Q: What does DFT (r2SCAN) give for an O atom (bonded to 2 Ga and 1 Zn; 3.35 Å from the defect) at an O vacancy (charge 0; the missing O was bonded to 3 Ga; nearest metals Ga at 1.5 Å, Ga at 1.9 Å, Ga at 2.1 Å, Zn at 3.2 Å and Zn at 3.6 Å) in amorphous Ga-Zn-O with Ga:Zn = 1:1 (remark: not checked against measurements; a learned potential made the glass; includes a lasting rearrangement of the glass; with the core hole its sign may differ)?
A: The initial-state oxygen 1s core-electron binding energy minus its mean value in the film without defects is -0.22 eV and the initial-state contribution to the O 1s binding energy shift, referenced to the same atom with no defect present is -0.09 eV.

Q: What does DFT (r2SCAN) give for an O atom (bonded to 1 Ga and 3 Zn; 3.05 Å from the defect) at an O vacancy holding one H (charge -1; as H on metal; the missing O was bonded to 1 Ga and 3 Zn; nearest metals Ga at 1.8 Å, Zn at 2.1 Å, Zn at 2.2 Å, Zn at 2.8 Å and Zn at 3.2 Å) in amorphous Ga-Zn-O with Ga:Zn = 1:2 (remark: not checked against measurements; a learned potential made the glass; metals trap two of the electrons, and in HSE06 such forms are almost never as stable as charge +1; without the cell's charged background, about 0.2 eV higher per unit of positive charge; with the core hole its sign may differ)?
A: The initial-state oxygen 1s core-electron binding energy minus its mean value in the film without defects is 0.45 eV and the initial-state contribution to the O 1s binding energy shift, referenced to the same atom with no defect present is -0.13 eV.

Task: estimate the DFT (r2SCAN) result for an O atom (bonded to 2 In and 2 Ga; 3.35 Å from the defect) at an O vacancy holding one H (charge +1; as H on metal; the missing O was bonded to 4 In; nearest metals In at 2.2 Å, In at 2.2 Å, In at 2.4 Å, In at 2.6 Å and In at 3.6 Å) in amorphous In-Ga-O with In:Ga = 2:1 (remark: not checked against measurements; a learned potential made the glass; without the cell's charged background, about 0.2 eV higher per unit of positive charge; with the core hole its sign may differ).
Answer: initial-state oxygen 1s core-electron binding energy minus its mean value in the film without defects 0.39 eV and initial-state contribution to the O 1s binding energy shift, referenced to the same atom with no defect present 0.00 eV

Q: What does DFT (r2SCAN) give for an O atom (bonded to 3 In; 3.75 Å from the defect) at an O vacancy (charge 0; the missing O was bonded to 2 In and 2 Zn; nearest metals In at 1.6 Å, Zn at 1.9 Å, In at 2.2 Å, Zn at 2.7 Å and In at 3.8 Å) in amorphous In-Zn-O with In:Zn = 5:1 (remark: not checked against measurements; a learned potential made the glass; it may ionize in a larger cell; with the core hole its sign may differ)?
A: The initial-state oxygen 1s core-electron binding energy minus its mean value in the film without defects is -0.43 eV and the initial-state contribution to the O 1s binding energy shift, referenced to the same atom with no defect present is 0.08 eV.

Task: estimate the DFT (r2SCAN) result for an O atom (bonded to 3 Ga; 2.88 Å from the defect) at an O vacancy holding two H (charge 0; as two H on metals; the missing O was bonded to 2 Ga and 1 Zn; nearest metals Ga at 1.7 Å, Zn at 1.8 Å, Ga at 2.1 Å, Ga at 3.0 Å and Ga at 3.3 Å) in amorphous Ga-Zn-O with Ga:Zn = 2:1 (remark: not checked against measurements; a learned potential made the glass; with the core hole its sign may differ).
Answer: initial-state oxygen 1s core-electron binding energy minus its mean value in the film without defects 0.04 eV and initial-state contribution to the O 1s binding energy shift, referenced to the same atom with no defect present -0.02 eV

Task: estimate the DFT (r2SCAN) result for an O atom (bonded to 3 Ga; 2.60 Å from the defect) at an O vacancy (charge +2; the missing O was bonded to 3 Ga; nearest metals Ga at 1.8 Å, Ga at 1.9 Å, Ga at 2.6 Å, Ga at 3.2 Å and Ga at 3.3 Å) in amorphous Ga-Zn-O with Ga:Zn = 5:1 (remark: not checked against measurements; a learned potential made the glass; includes a lasting rearrangement of the glass; without the cell's charged background, about 0.2 eV higher per unit of positive charge; with the core hole its sign may differ).
Answer: initial-state oxygen 1s core-electron binding energy minus its mean value in the film without defects -0.33 eV and initial-state contribution to the O 1s binding energy shift, referenced to the same atom with no defect present 0.00 eV

Q: What does DFT (r2SCAN) give for an O atom (bonded to 4 Zn; 3.89 Å from the defect) at interstitial H (charge -1; as H on metal; nearest metals Zn at 1.8 Å, Ga at 1.8 Å, Zn at 2.2 Å, Zn at 2.5 Å and Zn at 2.7 Å) in amorphous In-Ga-Zn-O (In:Ga:Zn = 1:1:4) (remark: not checked against measurements; a learned potential made the glass; usually not the lowest form at this charge; without the cell's charged background, about 0.2 eV higher per unit of positive charge; with the core hole its sign may differ)?
A: The initial-state oxygen 1s core-electron binding energy minus its mean value in the film without defects is 0.04 eV and the initial-state contribution to the O 1s binding energy shift, referenced to the same atom with no defect present is -0.03 eV.

Task: estimate the DFT (r2SCAN) result for an O atom (bonded to 1 In and 3 Zn; 1.90 Å from the defect) at interstitial H (charge +1; as a hydroxyl; nearest metals Zn at 2.4 Å, Zn at 2.5 Å, In at 2.6 Å, Zn at 2.6 Å and Zn at 3.0 Å) in amorphous In-Zn oxide (In:Zn = 2:1) (remark: not checked against measurements; a learned potential made the glass; without the cell's charged background, about 0.2 eV higher per unit of positive charge; with the core hole its sign may differ).
Answer: initial-state oxygen 1s core-electron binding energy minus its mean value in the film without defects 0.16 eV and initial-state contribution to the O 1s binding energy shift, referenced to the same atom with no defect present 0.26 eV

Q: What does DFT (r2SCAN) give for an O atom (bonded to 3 In and 1 Zn; 2.61 Å from the defect) at an O vacancy holding two H (charge 0; as one H on metal and a hydroxyl; the missing O was bonded to 3 In; nearest metals In at 2.0 Å, In at 2.2 Å, In at 2.3 Å, Zn at 3.0 Å and In at 3.2 Å) in InGaZnO₄ (amorphous) (remark: not checked against measurements; a learned potential made the glass; includes a lasting rearrangement of the glass; with the core hole its sign may differ)?
A: The initial-state oxygen 1s core-electron binding energy minus its mean value in the film without defects is 0.26 eV and the initial-state contribution to the O 1s binding energy shift, referenced to the same atom with no defect present is 0.15 eV.

Task: estimate the DFT (r2SCAN) result for an O atom (neighbours Ga at 1.86 Å (which has 4 O), Ga at 1.93 Å (5 O), In at 2.24 Å (6 O); 2.55 Å from the defect) at interstitial H (charge -1; as H on metal; nearest metals Ga at 1.7 Å, Zn at 1.7 Å, Ga at 2.5 Å, In at 3.5 Å and In at 3.6 Å) in amorphous In-Ga-Zn-O (In:Ga:Zn = 2:3:1) (remark: not checked against measurements; a learned potential made the glass; usually not the lowest form at this charge; includes a lasting rearrangement of the glass; without the cell's charged background, about 0.2 eV higher per unit of positive charge; with the core hole its sign may differ).
Answer: initial-state oxygen 1s core-electron binding energy minus its mean value in the film without defects -0.22 eV and initial-state contribution to the O 1s binding energy shift, referenced to the same atom with no defect present -0.78 eV

Q: What does DFT (r2SCAN) give for an O atom (bonded to 1 In and 3 Zn; to 2 In and 2 Zn without the defect; 3.72 Å from the defect) at an O vacancy (charge 0; the missing O was bonded to 3 In and 1 Zn; nearest metals In at 2.2 Å, In at 2.3 Å, Zn at 2.4 Å, Zn at 3.2 Å and Zn at 3.2 Å) in amorphous In-Ga-Zn-O (In:Ga:Zn = 2:1:3) (remark: not checked against measurements; a learned potential made the glass; it may ionize in a larger cell; includes a lasting rearrangement of the glass; with the core hole its sign may differ)?
A: The initial-state oxygen 1s core-electron binding energy minus its mean value in the film without defects is -0.33 eV and the initial-state contribution to the O 1s binding energy shift, referenced to the same atom with no defect present is 0.09 eV.

Task: estimate the DFT (r2SCAN) result for an O atom (bonded to 1 In and 2 Ga; 2.99 Å from the defect) at interstitial H (charge -1; as a hydroxyl; nearest metals Ga at 2.5 Å, Ga at 2.5 Å, Ga at 2.7 Å, Ga at 2.9 Å and Zn at 2.9 Å) in amorphous In-Ga-Zn oxide (In:Ga:Zn = 1:4:1) (remark: not checked against measurements; a learned potential made the glass; metals trap two of the electrons, and in HSE06 such forms are almost never as stable as charge +1; includes a lasting rearrangement of the glass; without the cell's charged background, about 0.2 eV higher per unit of positive charge; with the core hole its sign may differ).
Answer: initial-state oxygen 1s core-electron binding energy minus its mean value in the film without defects -0.75 eV and initial-state contribution to the O 1s binding energy shift, referenced to the same atom with no defect present -0.44 eV

Task: estimate the DFT (r2SCAN) result for an O atom (neighbours Ga at 1.82 Å (which has 4 O), Ga at 1.88 Å (4 O), Zn at 2.03 Å (5 O); 3.13 Å from the defect) at an O vacancy (charge 0; the missing O was bonded to 2 Ga and 1 Zn; nearest metals Ga at 1.6 Å, Ga at 1.9 Å, Zn at 2.6 Å, Ga at 3.0 Å and Ga at 3.1 Å) in amorphous In-Ga-Zn oxide (In:Ga:Zn = 1:2:1) (remark: not checked against measurements; a learned potential made the glass; with the core hole its sign may differ).
Answer: initial-state oxygen 1s core-electron binding energy minus its mean value in the film without defects 0.14 eV and initial-state contribution to the O 1s binding energy shift, referenced to the same atom with no defect present -0.45 eV

Task: estimate the DFT (r2SCAN) result for an O atom (bonded to 3 In and 1 Zn; 2.89 Å from the defect) at an O vacancy (charge 0; the missing O was bonded to 2 In, 1 Ga and 1 Zn; nearest metals Zn at 1.5 Å, Ga at 1.7 Å, In at 2.2 Å, In at 2.7 Å and In at 3.2 Å) in amorphous In-Ga-Zn-O (In:Ga:Zn = 3:2:1) (remark: not checked against measurements; a learned potential made the glass; with the core hole its sign may differ).
Answer: initial-state oxygen 1s core-electron binding energy minus its mean value in the film without defects 0.51 eV and initial-state contribution to the O 1s binding energy shift, referenced to the same atom with no defect present 0.10 eV

Task: estimate the DFT (r2SCAN) result for an O atom (bonded to 3 Ga; 2.83 Å from the defect) at an O vacancy holding one H (charge +1; as H on metal; the missing O was bonded to 3 Ga; nearest metals Ga at 1.9 Å, Ga at 1.9 Å, Ga at 2.2 Å, Ga at 3.2 Å and Ga at 3.4 Å) in amorphous Ga2O3 (remark: not checked against measurements; a learned potential made the glass; without the cell's charged background, about 0.2 eV higher per unit of positive charge; with the core hole its sign may differ).
Answer: initial-state oxygen 1s core-electron binding energy minus its mean value in the film without defects 0.16 eV and initial-state contribution to the O 1s binding energy shift, referenced to the same atom with no defect present 0.13 eV

Task: estimate the DFT (r2SCAN) result for an O atom (bonded to 2 In, 1 Ga and 1 Zn; 3.65 Å from the defect) at interstitial H (charge -1; as H on metal; nearest metals Ga at 1.6 Å, In at 2.2 Å, Zn at 2.6 Å, Zn at 2.7 Å and Ga at 3.6 Å) in amorphous In-Ga-Zn-O (In:Ga:Zn = 1:1:2) (remark: not checked against measurements; a learned potential made the glass; usually not the lowest form at this charge; includes a lasting rearrangement of the glass; without the cell's charged background, about 0.2 eV higher per unit of positive charge; with the core hole its sign may differ).
Answer: initial-state oxygen 1s core-electron binding energy minus its mean value in the film without defects 0.15 eV and initial-state contribution to the O 1s binding energy shift, referenced to the same atom with no defect present 0.16 eV

Task: estimate the DFT (r2SCAN) result for an O atom (bonded to 3 Ga; 3.92 Å from the defect) at interstitial H (charge -1; as H on metal; nearest metals Ga at 1.6 Å, Ga at 2.1 Å, In at 2.9 Å, Ga at 3.0 Å and Ga at 3.0 Å) in amorphous In-Ga-O with In:Ga = 1:5 (remark: not checked against measurements; a learned potential made the glass; usually not the lowest form at this charge; without the cell's charged background, about 0.2 eV higher per unit of positive charge; with the core hole its sign may differ).
Answer: initial-state oxygen 1s core-electron binding energy minus its mean value in the film without defects -0.32 eV and initial-state contribution to the O 1s binding energy shift, referenced to the same atom with no defect present -0.15 eV

Task: estimate the DFT (r2SCAN) result for an O atom (bonded to 2 In and 1 Ga; 2.37 Å from the defect) at an O vacancy holding one H (charge -1; as H on metal; the missing O was bonded to 3 In and 1 Ga; nearest metals Ga at 1.7 Å, In at 2.0 Å, In at 2.4 Å, In at 2.7 Å and In at 2.9 Å) in amorphous In-Ga oxide (In:Ga = 1:1) (remark: not checked against measurements; a learned potential made the glass; the structure isn't a minimum in HSE06; it may ionize in a larger cell; metals trap two of the electrons, and in HSE06 such forms are almost never as stable as charge +1; without the cell's charged background, about 0.2 eV higher per unit of positive charge; with the core hole its sign may differ).
Answer: initial-state oxygen 1s core-electron binding energy minus its mean value in the film without defects -0.02 eV and initial-state contribution to the O 1s binding energy shift, referenced to the same atom with no defect present 0.20 eV

Q: What does DFT (r2SCAN) give for an O atom (bonded to 1 In, 1 Ga and 1 Zn; 3.23 Å from the defect) at an O vacancy holding one H (charge -1; as H on metal; the missing O was bonded to 3 In and 1 Zn; nearest metals Zn at 1.7 Å, In at 1.9 Å, In at 2.0 Å, In at 2.4 Å and Ga at 3.7 Å) in amorphous In-Ga-Zn-O (In:Ga:Zn = 2:1:1) (remark: not checked against measurements; a learned potential made the glass; it may ionize in a larger cell; metals trap two of the electrons, and in HSE06 such forms are almost never as stable as charge +1; without the cell's charged background, about 0.2 eV higher per unit of positive charge; with the core hole its sign may differ)?
A: The initial-state oxygen 1s core-electron binding energy minus its mean value in the film without defects is -0.35 eV and the initial-state contribution to the O 1s binding energy shift, referenced to the same atom with no defect present is 0.02 eV.

Task: estimate the DFT (r2SCAN) result for interstitial H (charge +1) in amorphous In-Ga-Zn-O (In:Ga:Zn = 5:1:6) (remark: not checked against measurements; a learned potential made the glass; without the cell's charged background, about 0.2 eV higher per unit of positive charge; with the core hole its sign may differ; some sites aren't minima in HSE06; some sites include a lasting rearrangement of the glass).
Answer: initial-state O 1s binding energy shift (averaged over non-hydroxyl O within 4 Å of the defect, relative to the same atoms in the defect-free structure, mean of 30 sites) 0.08 eV, defect-induced change in the average initial-state 1s binding energy of the same non-hydroxyl oxygen atoms within 4 Å of the defect (minimum across 30 sites) -0.11 eV and O 1s core-level shift ΔEB in the initial-state approximation, averaged over O within 4 Å of the defect excluding hydroxyl groups and referenced to those atoms without the defect (highest value among 30 sites) 0.21 eV

Q: What does DFT (r2SCAN) give for an O atom (bonded to 1 In and 2 Ga; 2.60 Å from the defect) at interstitial H (charge -1; as a hydroxyl; nearest metals Ga at 2.5 Å, In at 2.7 Å, Ga at 2.8 Å, Ga at 3.0 Å and In at 3.1 Å) in amorphous In-Ga-O with In:Ga = 1:2 (remark: not checked against measurements; a learned potential made the glass; metals trap two of the electrons, and in HSE06 such forms are almost never as stable as charge +1; without the cell's charged background, about 0.2 eV higher per unit of positive charge; with the core hole its sign may differ)?
A: The initial-state oxygen 1s core-electron binding energy minus its mean value in the film without defects is 0.04 eV and the initial-state contribution to the O 1s binding energy shift, referenced to the same atom with no defect present is -0.05 eV.

Q: What does DFT (r2SCAN) give for an O atom (bonded to 4 In; 3.03 Å from the defect) at an O vacancy with one H 2.7 Å away (charge -1; as H on metal; the missing O was bonded to 3 In; the metals nearest to the vacant site are Ga at 1.6 Å, In at 2.1 Å, In at 2.1 Å, In at 2.2 Å and In at 3.9 Å) in amorphous In-Ga-Zn-O (In:Ga:Zn = 10:1:1) (remark: not checked against measurements; a learned potential made the glass; it may ionize in a larger cell; metals trap two of the electrons, and in HSE06 such forms are almost never as stable as charge +1; without the cell's charged background, about 0.2 eV higher per unit of positive charge; with the core hole its sign may differ)?
A: The initial-state oxygen 1s core-electron binding energy minus its mean value in the film without defects is 0.09 eV and the initial-state contribution to the O 1s binding energy shift, referenced to the same atom with no defect present is 0.14 eV.

Q: What does DFT (r2SCAN) give for an O atom (bonded to 3 In and 1 Ga; 2.94 Å from the defect) at an O vacancy holding one H (charge -1; as H on metal; the missing O was bonded to 3 In and 1 Ga; nearest metals In at 2.1 Å, In at 2.2 Å, Ga at 2.5 Å, In at 2.7 Å and In at 3.6 Å) in amorphous In-Ga oxide (In:Ga = 3:1) (remark: not checked against measurements; a learned potential made the glass; it may ionize in a larger cell; metals trap two of the electrons, and in HSE06 such forms are almost never as stable as charge +1; without the cell's charged background, about 0.2 eV higher per unit of positive charge; with the core hole its sign may differ)?
A: The initial-state oxygen 1s core-electron binding energy minus its mean value in the film without defects is 0.40 eV and the initial-state contribution to the O 1s binding energy shift, referenced to the same atom with no defect present is 0.05 eV.

Task: estimate the DFT (r2SCAN) result for an O atom (bonded to 1 In, 1 Ga and 1 Zn; 3.58 Å from the defect) at an O vacancy (charge 0; the missing O was bonded to 4 In; nearest metals In at 1.9 Å, In at 2.3 Å, In at 2.6 Å, In at 2.6 Å and In at 2.8 Å) in amorphous In-Ga-Zn-O (In:Ga:Zn = 3:1:1) (remark: not checked against measurements; a learned potential made the glass; it may ionize in a larger cell; with the core hole its sign may differ).
Answer: initial-state oxygen 1s core-electron binding energy minus its mean value in the film without defects 0.02 eV and initial-state contribution to the O 1s binding energy shift, referenced to the same atom with no defect present -0.15 eV